transition-state theory on HSE06-D3(BJ)//r2SCAN+rVV10 with a CCSD(T) cluster correction predicts that the reaction Ge-O-H* + GaMe3 → Ge-O-GaMe2* + CH4 (next cycle's ligand exchange; following O-H* + GeCl4 → O-GeCl3* + HCl and then O-GeCl3* + H2O → O-GeCl2(OH)* + HCl and then O-GeCl2(OH)* + H2O → O-GeCl(OH)2* + HCl and then O-GeCl(OH)2* + H2O → O-Ge(OH)3* + HCl; the grafted Ge is bonded to one O of the surface) on SiO2(101) (α-cristobalite, 4.9 single silanols/nm²) (cell area 1.63 nm²) (remark: r2SCAN+rVV10 missed its lab check on barriers) has a log10(k/s⁻¹) from the adsorbed state at 300 °C of 5.4 and a log10(k/s⁻¹) from the adsorbed state at 400 °C of 6.5.